Computed values

compound & space group & case & functional & γ_surf [J/m^2] \\
\hline
rock-salt stannous selenide & Fm3̄m, cubic & (110)-oriented surface, film thickness 12.6 Å & DFT-r2SCAN & 0.2 \\